DFT results

InGaZnO₄ in the amorphous phase, In atom (with a share of the trapped electrons; neighbours O at 2.07 and 2.19 Å; nearest metal Zn at 2.67 Å; 1.97 Å from the defect) at an O vacancy holding one H (charge -1; as H on metal; the missing O was bonded to 3 In and 1 Zn; nearest metals Zn at 1.6 Å, In at 2.0 Å, In at 2.3 Å, In at 2.5 Å and Ga at 3.6 Å) by r²SCAN ΔSCF (remark: not checked against measurements; a learned potential made the glass; metals trap two of the electrons, and in HSE06 such forms are almost never as stable as charge +1; without the cell's charged background, about 0.2 eV higher per unit of positive charge) => In 3d BE shift vs. mean In BE of the defect-free film -0.12 eV
non-crystalline Ga-Zn oxide of metal composition Ga:Zn = 1:5, Ga atom (neighbours O at 1.81, 1.83, 1.88 and 1.92 Å; nearest metal Zn at 3.16 Å; 4.95 Å from the defect) at an O vacancy (charge +1; the missing O was bonded to 1 Ga and 3 Zn; nearest metals Zn at 1.4 Å, Zn at 2.1 Å, Zn at 2.2 Å, Ga at 2.3 Å and Zn at 3.4 Å) by r2SCAN (remark: not checked against measurements; a learned potential made the glass; this method's Ga and In couplings were 30 to 70% too small in two measured radicals; the isotropic part lacks core polarization; this form is never the stable one in HSE06) => isotropic average Tr(A)/3 of the ⁶⁹Ga hyperfine tensor 45.6 MHz, ⁶⁹Ga hyperfine tensor principal component with the smallest absolute value 43.1 MHz, principal ⁶⁹Ga hyperfine coupling constant of intermediate magnitude 43.2 MHz, largest-magnitude principal component of the gallium-69 hyperfine interaction 50.4 MHz
SiC [P6₃mc], 4H, uniaxial compressive stress along [21̄1̄0] by r2SCAN => relative volume change at 0.8% compressive strain -0.6 %, relative volume change at 2% compressive strain -1.5 %, relative volume change at 4% compressive strain -3.0 %, relative volume change at 6% compressive strain -4.5 %, relative volume change at 8% compressive strain -6.1 %, relative volume change at 10% compressive strain -7.8 %
Ge (Fd-3m) with As on 0.781% of the Ge sites (3.4×10²⁰ cm⁻³), periodic array of neutral dopants, at the undoped r2SCAN lattice, conduction band edge taken at L by r2SCAN (remark: not checked against measurements) => SOC correction to EF − EC in a rigid-band model of the pristine host at equal electron density 0.000 eV
gaseous Si(OH)3(OEt), name: ethoxytrihydroxysilane by ωB97M-V without VV10//ωB97X-D3(BJ) => μ_tot 0.38 D
gaseous PHCl2⁻, doublet, anion of: dichlorophosphine by ωB97X-D3(BJ) => P-H internuclear distance 1.408 Å, centre-to-ligand P–Cl distance 2.363 Å, Cl–P–Cl angle 169 °, chlorine–phosphorus–hydrogen angle 85 °
diamond cubic Si, (Cᵢ–Ge(Si)) defect complex, charge -1, spin 1/2, about Cs symmetry, nucleus: Ge with 4 Si at 2.41 to 2.47 Å, part of the defect, 3.97 Å from the atom with the most spin by PBEsol on HSE06 geometries => spin-up minus spin-down electron count in the atom's Voronoi cell 0.003 electrons
a 6-atom W cluster on fluorinated α-Al2O3(0001), with 15.3 bridging F per nm², lowest form found, unreacted with the surface by rev-vdW-DF2 (remark: the same calculation in r2SCAN+rVV10 missed its lab check; rests on an intact structure that is metastable against reacting with the surface) => average adatom–adatom binding energy per atom of the cluster, isolated-adatom reference (positive = attractive) 4.85 eV, energy cost of splitting off one atom as an isolated adatom 6.29 eV, energy per atom relative to the bulk metal 3.73 eV, average energy per atom needed to remove all atoms of the cluster from the surface to vacuum as free atoms 5.00 eV, ΔE of fission into supported clusters of size 4 and 2 7.61 eV, ΔE of fission into supported clusters of size 3 and 3 7.73 eV
bare beta-Si₃N₄ (0001), band of the antisymmetric deformation of CH3 bonded to N (the lower in wavenumber of 2 such; one mode per cell) at the reacting site after the step Hf(NEtMe)4 → Hf(NEtMe)3* + NEtMe*, 1.5 nm² per periodic cell by r²SCAN+rVV10 (remark: not checked against measurements; the product may have lower forms) => infrared intensity I⊥ (per cell, field perpendicular to the surface plane) 1.0 km/mol
isolated Co⁰–Rh⁰ atom pair, Rh → Co (at rest), vs. E_lab, classical scattering on the repulsive part of V(r), lowest state found by scalar-relativistic r²SCAN (remark: not checked against measurements) => Sn(E = 275 eV) 474 eV Å², Sn(E = 824 eV) 918 eV Å², Sn(E = 2746 eV) 1750 eV Å², Sn(E = 8238 eV) 2860 eV Å²
a-HfO₂ with an OH site density of 6.7 sites/nm², reaction O-H* + Hf(NMe2)4 → O-Hf(NMe2)3* + HNMe2 (Hf(NMe2)4 = tetrakis(dimethylamido)hafnium) at a full inhibitor layer of acetylacetone (enol) (bound by Hacac + OH* → C5H7O2* + H2O; 3.3 per nm²), less one molecule per cell,, in-plane cell area 1.19 nm² by r²SCAN+rVV10 (remark: not checked against measurements; a surface atom is drawn up, over an unknown barrier; an unconfirmed saddle; one patch of a glass that a learned potential made) => apparent activation energy relative to the separated reactants 0.69 eV, transition-state energy relative to the adsorbed state 1.45 eV, shift of the transition-state energy by the inhibitor, inhibited less uninhibited surface, each at its best site 2.74 eV
reaction N(CH3)2* + NH3* → HN(CH3)2* + NH2* on N-terminated ε-TaN(10-11) by optB88-vdW//rev-vdW-DF2 (remark: not checked against measurements) => reaction energy with each species adsorbed separately -0.35 eV